First-principles data

WC [P6̄m2], isostructural with WC, tensile axis [21̄1̄0], superposed isotropic tensile stress held at 2 GPa, remaining stresses relaxed, stress and strain with respect to the hydrostatically expanded crystal by r2SCAN meta-GGA → [0001] lateral strain at a longitudinal tensile strain of 1% -0.1 %, [0001] lateral strain at a longitudinal tensile strain of 2.5% -0.3 %, [0001] lateral strain at a longitudinal tensile strain of 5% -0.6 %, [0001] lateral strain at a longitudinal tensile strain of 7.5% -0.9 %, [0001] lateral strain at a longitudinal tensile strain of 10% -1.1 %, [0001] lateral strain at a longitudinal tensile strain of 12.5% -1.4 %
O interstitial near the SiO₂/Si(001) interface (model 3), depth of 2.4 Å in amorphous SiO₂ from interface 1, 2 Si neighbor(s) in charge state 0, 2 Si neighbor(s) in charge state -2 by HISS (remark: one site in one model; shallow levels aren't counted; the defect moves or rebonds away from this site; its depth differs with its charge) → equilibrium charge state at E_F = E_VBM of Si 0.00 e, thermodynamically stable charge state for E_F at the Si CBM -1 e
4H-SiC, B–Sc complex (B_Si–Sc_Si), 4H polytype, charge -1, spin 1/2, on the hexagonal site of Si and the quasi-cubic site of Si, about Cs symmetry, nucleus: Si with 4 C at 1.87 to 1.89 Å, 4.53 Å from the atom with the most spin, mean of 2 alike by DD-PBE0 on HSE06 geometries → local spin population from Voronoi analysis 0.009 electrons
amorphous indium-zinc oxide (1:2 In:Zn), O atom (neighbours Zn at 1.94 Å (which has 4 O), In at 2.14 Å (5 O), In at 2.19 Å (6 O), Zn at 2.50 Å (4 O); 2.73 Å from the defect) at interstitial H (charge -1; as H on metal; nearest metals Zn at 1.6 Å, Zn at 1.7 Å, Zn at 3.2 Å, Zn at 3.2 Å and Zn at 3.2 Å) by r2SCAN ΔSCF (remark: not checked against measurements; a learned potential made the glass; usually not the lowest form at this charge; without the cell's charged background, about 0.2 eV higher per unit of positive charge) → XPS chemical shift ΔE_b of the O 1s level relative to its mean in the defect-free film -0.44 eV
Ru [P6₃/mmc], (0001) cleavage through a layer of substitutional Pt on Ru sites, 3.95 Pt atoms/nm² (1 per 4 primitive surface cells), charge-neutral supercell, cleaved between atomic layers 2.13 Å apart by r2SCAN+rVV10 on r2SCAN geometries (remark: not checked against measurements) → change in unrelaxed cleavage energy per Pt atom with respect to the pristine crystal -0.87 eV, σ_max of the rigid traction–separation curve (estimated at the r²SCAN peak position) 39.7 GPa, peak traction change Δσ_max/σ_max,0 relative to the pure crystal (estimated at the r²SCAN peak opening) -5.5 %
a bilayer of GaSe-type GaInSe2 (Se-Ga-In-Se from the bottom) on SnSe2 sliding from AbC AbbA to AbC BccB stacking, sites lettered from the bottom, anions in capitals, strained to a common lattice by optB86b-vdW (remark: not checked against measurements; sensitive to the choice of valence shells) → interlayer binding energy (in AbC AbbA stacking) 20.01 meV/Å², sliding barrier per unit cell out of AbC AbbA stacking 24.60 meV per unit cell, sliding barrier normalized by interface area, starting from AbC AbbA stacking 1.905 meV Å⁻², sliding barrier out of AbC BccB stacking 14.91 meV per unit cell, peak interlayer shear stress (out of AbC AbbA stacking) 403 MPa
the second intermediate in the aqueous cleavage of the Si-Si bond of SiH2-Si on an edge of a ten-atom cage cut from silicon and capped with H, as on a (100) face (a cluster model of silicon) by NH2O⁻, 3 further explicit waters, etchant at 1 mol/L, associative path; at this point: with the bond broken and a new group on the center by B3LYP-D4/C-PCM → Si–Si(leaving group) distance 2.905 angstrom, new Si–O bond length 1.755 angstrom, angle between the newly bound group and the leaving group at the reaction center 178 degrees
H-covered Ge(100)-p(2×1) with all dimers doubly occupied (one H per dimer Ge), C atom (in C9H17N2Zr; bonded to H, 2 C and Zr; one of 5 alike) of the adsorbed product of the step Ge-H* + ZrCp(NMe2)3 → Ge-Zr(C5H5)(NMe2)2* + HNMe2, θ = 0.78 nm⁻² by HSE06 ΔSCF on r2SCAN+rVV10 geometries (remark: its lab check passed, but had no case like this; the product may have lower forms) → E_B(C 1s) (adsorbate-free surface E_vac = 0, calibrated to one experimental line) 289.74 eV
amorphous gallium-zinc oxide (1:2 Ga:Zn), O atom (neighbours Ga at 1.89 Å (which has 3 O), Zn at 1.91 Å (4 O), Zn at 2.01 Å (4 O); 3.41 Å from the defect) at an O vacancy holding one H (charge -1; as H on metal; the missing O was bonded to 1 Ga and 3 Zn; nearest metals Ga at 1.7 Å, Zn at 1.9 Å, Zn at 2.1 Å, Zn at 2.3 Å and Ga at 3.5 Å) by r2SCAN meta-GGA (remark: such values missed their lab check; a learned potential made the glass; metals trap two of the electrons, and in HSE06 such forms are almost never as stable as charge +1) → ¹⁷O QCC (C_Q) 4.36 MHz, η_Q 0.75
(100) HfF₄, reaction Hf* + 4 F* + 2 NH3(g) → Hf vacancy + HfF2(NH2)2(g) + 2 HF(g) at a top Hf atom (originally bonded to 6 F), lateral cell area of 1.52 nm² by HSE06-D3(BJ)//r2SCAN+rVV10 (remark: r2SCAN+rVV10 missed its lab check on which materials etch) → overall ΔE per removed atom 5.48 eV
alpha-quartz SiO₂ [P3₂21], Ga–Sn complex (Ga_Si–Sn_Si), charge 0, spin 1/2, about C1 symmetry, nucleus: Si with 4 O at 1.60 to 1.62 Å, 4.68 Å from the atom with the most spin by DD-PBE0 on HSE06 geometries (remark: the isotropic part lacks core polarization) → isotropic hyperfine constant a(²⁹Si) 0.61 MHz, anisotropic ²⁹Si hyperfine constant b (A∥ = a + 2b) -0.12 MHz
bare CoSi2(111), ending in a Si-Co-Si trilayer, ordered monolayer of the amine C10H6F17N (R-NH2 → RNH2*, R = 1H,1H,2H,2H-perfluorodecyl), 2.34 molecules per nm², 2 per cell by rev-vdW-DF2 (remark: this kind of calculation missed its lab check) → z_max(molecules) − z_max(uncoated surface), excluding H atoms 10.6 angstrom